Computed values

A two-dimensional crystal of monoclinic ordered GeSb₂Se₀.₅Te₃.₅ (space group Cm, no. 8) (1-layer) was studied in PET-MAD-S 1.6 (machine-learned potential) (remark: doubtful: it includes the strain energy of another functional's geometry), where its formation energy equals -0.10 eV per atom. Within DFT-PBE, chlorine incorporated on the selenium sublattice (next to 2 Hf and 1 Ti) in a sheet of ordered Hf₀.₅Ti₀.₅Se₂ (dopant: Cl, 6.25%) (remark: doubtful) is found to have a density of states within about 0.4 eV of the Fermi level of 0.243 states/eV per atom. Tin incorporated on the titanium sublattice (site 1 of 2) in orthorhombic ordered Hf₀.₂₅Ti₀.₇₅O₂ (space group Immm, no. 71) (1/9 substitution) was studied in HSE06+D3(BJ)-ATM, where its computed widest gap near the Fermi level equals 3.603 eV and its computed gap between filled and empty levels equals 3.603 eV. Within DFT-PBEsol, bismuth incorporated on the tin sublattice (site 3 of 3) in trigonal ordered Sn₀.₂₅Si₀.₂₅Ge₀.₅ (space group P3m1, no. 156) (1/9 substitution) is found to have a lattice constant a of 4.150 Å, a lattice constant c of 20.26 Å, a mean distance from the doped site to its 4 nearest neighbours of 2.713 Å and a change in volume per atom of 1.294 %. Within vdW-DF-cx, a (110)-oriented beta-mercury(II) sulfide surface (8.3 Å thick layer) is found to have an ionization potential of 5.66 eV. In experiments on HgS (phase not stated), the ionisation energy is 5.9 eV (photoelectric threshold). Within DFT-PBE, orthorhombic ordered Hf₀.₂₅Zr₀.₇₅O₂ (space group Amm2, no. 38) is found to have a lattice constant a of 3.615 Å, a lattice constant b of 7.227 Å and a lattice constant c of 10.54 Å. Within DFT-PBEsol, monoclinic strontium titanium trioxide (space group Pm, no. 6) is found to have a lattice constant a of 3.890 Å, a lattice constant b of 3.890 Å and a lattice constant c of 3.904 Å. Within DFT-PBE, the (11-20) surface of Hf4C3N (space group R-3m) (6.6 Å film) is found to have a work function of 3.24 eV.